ditantalum nitride (space group #162), Mg diffusing by the vacancy mechanism, substitutional on the Ta site, paired with V_Ta by PBEsol on r2SCAN geometries (remark: not checked against measurements; activation energies built on it missed their lab check) -> activation energy for migration within the (001) plane 3.86 eV, upper bound on the migration barrier for three-dimensional diffusion 4.37 eV, peak energy of the highest impurity–vacancy exchange step, measured from the most strongly bound impurity–vacancy pair 1.57 eV
titanium disilicide (space group #63), Ir diffusing by the vacancy mechanism, substituting for Si, with an Si vacancy partner, cell setting a < c < b by r²SCAN (remark: not checked against measurements; activation energies built on it missed their lab check) -> activation energy for migration within the (010) plane 1.29 eV, upper bound on the migration barrier for three-dimensional diffusion 2.61 eV, peak energy of the highest impurity–vacancy exchange step, measured from the most strongly bound impurity–vacancy pair 1.29 eV
theta-alumina, Niᵢ diffusion, path: the lowest for long-range travel along one line, charge +2 by HSE (remark: not checked against measurements) -> migration barrier Em 0.54 eV
Ti₂CN (space group #141), Mg diffusing by the vacancy mechanism, ordered-alloy cell, substitutional defect at Ti as a complex with a Ti monovacancy by RPBE on r2SCAN geometries (remark: not checked against measurements; activation energies built on it missed their lab check) -> barrier to long-range 3D migration 4.07 eV, peak energy of the highest impurity–vacancy exchange step, measured from the most strongly bound impurity–vacancy pair 3.14 eV
molybdenum phosphide (space group #187), Au diffusing by the vacancy mechanism, substitutional on the Mo site, paired with V_Mo by r²SCAN (remark: not checked against measurements; a structure wasn't relaxed in its final electronic state; a saddle isn't fully relaxed; activation energies built on it missed their lab check) -> activation energy for migration within the (001) plane 3.86 eV, upper bound on the migration barrier for three-dimensional diffusion 5.49 eV, peak energy of the highest impurity–vacancy exchange step, measured from the most strongly bound impurity–vacancy pair 0.26 eV
Ni3Si (space group Pm-3m), Fe migration by the vacancy mechanism, on Ni's site, paired with a vacancy of Ni by RPBE on r2SCAN geometries (remark: not checked against measurements; an upper bound; activation energies built on it missed their lab check) -> barrier to long-range 3D migration 0.91 eV, peak energy of the highest impurity–vacancy exchange step, measured from the most strongly bound impurity–vacancy pair 0.64 eV
tantalum nitride (space group #187), Fe diffusing by the vacancy mechanism, substitutional on the Ta site, paired with V_Ta by PBEsol on r2SCAN geometries (remark: not checked against measurements; activation energies built on it missed their lab check) -> activation energy for migration within the (001) plane 3.13 eV, upper bound on the migration barrier for three-dimensional diffusion 4.25 eV, peak energy of the highest impurity–vacancy exchange step, measured from the most strongly bound impurity–vacancy pair 1.90 eV
dititanium nitride (space group #136), Cd diffusing by the vacancy mechanism, substitutional on the Ti site, paired with V_Ti by PBEsol on r2SCAN geometries (remark: not checked against measurements; activation energies built on it missed their lab check) -> energy barrier for migration parallel to [001] 2.55 eV, upper bound on the migration barrier for three-dimensional diffusion 2.55 eV, peak energy of the highest impurity–vacancy exchange step, measured from the most strongly bound impurity–vacancy pair 0.88 eV
RhSi (space group Pnma), Pt migration by the vacancy mechanism, on Si's site, paired with a vacancy of Si, axes b < a < c by RPBE on r2SCAN geometries (remark: not checked against measurements; an upper bound; activation energies built on it missed their lab check) -> energy barrier for migration parallel to [010] 0.63 eV, upper bound on the migration barrier for three-dimensional diffusion 1.82 eV, peak energy of the highest impurity–vacancy exchange step, measured from the most strongly bound impurity–vacancy pair 0.03 eV
AlSc (space group #221), Os diffusing by the vacancy mechanism, begun from Os on an Sc site and an Sc vacancy, lowest pair configuration with Os relocated to an Al site by r²SCAN (remark: not checked against measurements; activation energies built on it missed their lab check) -> barrier to long-range 3D migration 1.87 eV, peak energy of the highest impurity–vacancy exchange step, measured from the most strongly bound impurity–vacancy pair 1.87 eV
diniobium nitride (space group #162), vanadium diffusing by the vacancy mechanism, substitutional on the Nb site, paired with V_Nb by PBEsol on r2SCAN geometries (remark: not checked against measurements; activation energies built on it missed their lab check) -> activation energy for migration within the (001) plane 3.04 eV, upper bound on the migration barrier for three-dimensional diffusion 3.68 eV, peak energy of the highest impurity–vacancy exchange step, measured from the most strongly bound impurity–vacancy pair 2.96 eV
hafnium diboride (space group #191), Zr diffusing by the vacancy mechanism, substitutional on the Hf site, paired with V_Hf by optB86b-vdW on r2SCAN geometries (remark: not checked against measurements; activation energies built on it missed their lab check) -> activation energy for migration within the (001) plane 6.52 eV, upper bound on the migration barrier for three-dimensional diffusion 9.07 eV, peak energy of the highest impurity–vacancy exchange step, measured from the most strongly bound impurity–vacancy pair 6.46 eV
diffusion of the pair of substitutional Nb and a vacancy on Al sites in bulk CsCl-type IrAl by GGA-PBEsol (remark: not checked against measurements) -> migration activation energy 3.80 eV
diffusion of the pair of substitutional Ti and a vacancy on Si sites along the (112)[1-10] symmetric tilt grain boundary in C11b MoSi2 by r²SCAN (remark: not checked against measurements) -> barrier height for diffusive migration along [11̄0] 2.62 eV, barrier height for diffusive migration along [111̄] 4.18 eV, lowest-direction migration energy relative to bulk 1.51 eV, migration barrier in the easiest direction minus the bulk's, plus the segregation energy -0.67 eV
diffusion of the interstitial O along the coincidence interface of RuAl(110) with Ti-terminated TiN(111), 13:21 coincidence cell, rotation angle 11.3°, TiN strained by 1.7% and -1.2% by GGA-PBEsol (remark: the same calculation in r2SCAN missed its lab check; an idealized interface) -> barrier height for diffusive migration along [001] 1.51 eV, barrier height for diffusive migration along [11̄0] 1.57 eV, lowest-direction migration energy relative to bulk 0.13 eV, migration barrier in the easiest direction minus the bulk's, plus the segregation energy -2.20 eV